DFT results

Q: What does MACE-MPA-0 (machine-learned potential) give for PtCuAl4 (P4/mmm, tetragonal)?
A: The G_Hill is 40.63 GPa, the E_VRH is 108.0 GPa, the C11 is 183.9 GPa, the C12 is 38.23 GPa, the C13 is 79.75 GPa and the C33 is 199.0 GPa.

Task: estimate the GFN1-xTB (tight binding) result for Sn3Ge7 (R3m).
Answer: G_Hill 24.11 GPa, E_VRH 64.34 GPa, C11 95.81 GPa, C12 50.61 GPa, C13 44.75 GPa and C33 111.8 GPa

Q: What does SevenNet-l3i5 (machine-learned potential) give for Sr2TiNbO6 (P4/mmm, tetragonal)?
A: The G_Hill is 81.06 GPa, the E_VRH is 208.6 GPa, the C11 is 308.7 GPa, the C12 is 95.09 GPa, the C13 is 91.64 GPa and the C33 is 294.3 GPa.

As measured, CdSe (F-43m) has a Young's modulus of 53 GPa (film, on GaSb (211)B substrate, nanoindentation). As measured, CdSe (P63mc) has a shear modulus of 15.3 GPa and a Poisson's ratio of 0.37.
Q: What does MACE-MPA-0+D3(BJ) (machine-learned potential) give for zinc-blende cadmium selenide?
A: The G_Hill is 10.95 GPa, the E_VRH is 30.33 GPa, the C11 is 50.77 GPa, the C12 is 40.26 GPa, the C44 is 17.83 GPa and the Poisson's ratio from the Hill-averaged bulk and shear moduli is 0.385.

Task: estimate the PET-OMAD-S (machine-learned potential) result for K2PdC2 (P-3m1, trigonal) (keeping the Rb2PdC2 lattice).
Answer: G_Hill 12.97 GPa, E_VRH 33.42 GPa, C11 24.71 GPa, C12 8.44 GPa, C13 5.68 GPa and C33 239.2 GPa

Task: estimate the PET-OMat-S (machine-learned potential) result for TaTi3Si3Ge (Pm, monoclinic).
Answer: G_Hill 89.28 GPa and E_VRH 224.4 GPa

Task: estimate the PET-MAD-S 1.6 (machine-learned potential) result for YGa2N3 (P-3m1, trigonal).
Answer: G_Hill 94.94 GPa, E_VRH 247.5 GPa, C11 380.1 GPa, C12 156.8 GPa, C13 95.22 GPa and C33 433.2 GPa

Q: What does MACE-MPA-0 (machine-learned potential) give for TiTa2NbSi8 (Pmm2, orthorhombic)?
A: The G_Hill is 99.36 GPa, the E_VRH is 248.6 GPa, the Poisson's ratio from the Hill-averaged bulk and shear moduli is 0.251, the longitudinal acoustic velocity (polycrystalline average) is 6.585 km s⁻¹, the polycrystalline shear wave velocity is 3.797 km s⁻¹ and the elastic-constant Debye temperature T_D is 513.5 K.